Simulation summary

crystal  system  functional  remark  result
amorphous InZnO_x (In/Zn = 5/1)  In atom (bonded to 5 O; 3.12 Å from the defect) at interstitial H (charge -1; as H on metal; nearest metals In at 1.8 Å, In at 2.3 Å, In at 2.5 Å, In at 3.1 Å and In at 3.1 Å)  LAK on r2SCAN geometries  such values missed their lab check, which had only other elements; a learned potential made the glass; usually not the lowest form at this charge; includes a lasting rearrangement of the glass  C_Q (e²qQ/h) of ¹¹⁵In 162 MHz
amorphous InGaO_x (In/Ga = 1/1)  In atom (bonded to 6 O; 2.73 Å from the defect) at an O vacancy holding one H (charge -1; as H on metal; the missing O was bonded to 3 In and 1 Ga; nearest metals Ga at 1.7 Å, In at 2.0 Å, In at 2.4 Å, In at 2.7 Å and In at 2.9 Å)  DFT (r2SCAN)  such values missed their lab check, which had only other elements; a learned potential made the glass; the structure isn't a minimum in HSE06; it may ionize in a larger cell; metals trap two of the electrons, and in HSE06 such forms are almost never as stable as charge +1  C_Q (e²qQ/h) of ¹¹⁵In -196 MHz; asymmetry parameter of the nuclear quadrupole interaction 0.53
amorphous InGaO_x (In/Ga = 2/1)  In atom (bonded to 6 O at 2.09 to 2.27 Å), defect-free, melt-quenched sample 5  LAK on r2SCAN geometries  such values missed their lab check, which had only other elements; a learned potential made the glass  C_Q (e²qQ/h) of ¹¹⁵In -83 MHz
amorphous In₂O₃ (a-In₂O₃)  In atom (bonded to 5 O; 2.97 Å from the defect) at interstitial H (charge -1; as a hydroxyl; nearest metals In at 2.4 Å, In at 2.5 Å, In at 2.7 Å, In at 2.9 Å and In at 2.9 Å)  HSE06 on r2SCAN geometries  such values missed their lab check, which had only other elements; a learned potential made the glass; it may ionize in a larger cell; metals trap two of the electrons, and in HSE06 such forms are almost never as stable as charge +1; includes a lasting rearrangement of the glass  C_Q (e²qQ/h) of ¹¹⁵In 229 MHz
In-Ga-Zn oxide (amorphous, 3:1:1 metal atomic ratio)  In atom (bonded to 5 O; to 6 O without the defect; 3.01 Å from the defect) at an O vacancy with one H 3.9 Å away (charge +1; as H on metal; the missing O was bonded to 1 In and 3 Zn; the metals nearest to the vacant site are Zn at 2.0 Å, Zn at 2.1 Å, Zn at 2.4 Å, In at 2.5 Å and In at 3.0 Å)  DFT (r2SCAN)  such values missed their lab check, which had only other elements; a learned potential made the glass; the sign means little, as η is near 1  C_Q (e²qQ/h) of ¹¹⁵In -234 MHz; asymmetry parameter of the nuclear quadrupole interaction 0.95
amorphous In-Zn oxide (In:Zn = 2:1)  In atom (bonded to 5 O; 3.97 Å from the defect) at two interstitial H from a split H2 (charge 0; as one H on metal and a hydroxyl; the metals nearest to either H are Zn at 1.8 Å, In at 2.0 Å, Zn at 2.5 Å, In at 2.6 Å and In at 2.6 Å)  LAK on r2SCAN geometries  such values missed their lab check, which had only other elements; a learned potential made the glass  C_Q (e²qQ/h) of ¹¹⁵In -95 MHz